DFT results

[PET-OMAD-S (machine-learned potential)] B6 Ti1 Zr2 (R-3m, #166): formation energy = -1.07 eV per atom
[MACE-MPA-0 (machine-learned potential)] fluorite-type tin dioxide (Fm-3m, #225): formation energy = -1.61 eV per atom [expt.: SnO2 (P42/mnm): formation enthalpy = -577.6 kJ/mol (298 K)]
[r2SCAN meta-GGA] chalcopyrite lithium gallium telluride (remark: doubtful: it includes the strain energy of another functional's geometry): formation energy = -0.75 eV per atom
[r2SCAN meta-GGA] L12 LuPt3 (Pm-3m, #221): formation energy = -1.12 eV per atom
[r2SCAN+D3(BJ)-ATM+SOC] Cd1 Ge1 Y1 (P63/mmc, #194): formation energy = -0.54 eV per atom
[GGA-PBEsol] Al3 P1 Sb2 (Imm2, #44): formation energy = -0.23 eV per atom
[DFT-LDA] BeCuS2 (P-4m2): formation energy = -0.71 eV per atom
[PET-OMAD-S (machine-learned potential)] In2 N1 P1 (P-4m2, #115): formation energy = 0.03 eV per atom
[GGA-PBEsol] Ir1 Rh2 Ta1 (P4/mmm, #123): formation energy = -0.65 eV per atom
[vdW-DF2] TiAgPt2 (P-6m2) (remark: doubtful: it includes the strain energy of another functional's geometry): formation energy = -0.27 eV per atom
[r2SCAN meta-GGA] Al2 Ga1 N4 Sc1 (R-3m, #166) (remark: doubtful: it includes the strain energy of another functional's geometry): formation energy = -1.29 eV per atom
[PET-MAD-S 1.6 (machine-learned potential)] Hf2 N3 Ta1 (P-6m2, #187): formation energy = -1.51 eV per atom
[PET-MAD-S 1.6 (machine-learned potential)] copper tantalum sulfide (I-42m, #121): formation energy = -0.67 eV per atom
[GGA-PBE] Cd1 S2 Te1 Zn2 (P3m1, #156): formation energy = -0.59 eV per atom
[GGA-PBE] TiPd2 (I4/mmm): formation energy = -0.62 eV per atom
[GGA-PBEsol] MgNiAs (F-43m): formation energy = -0.43 eV per atom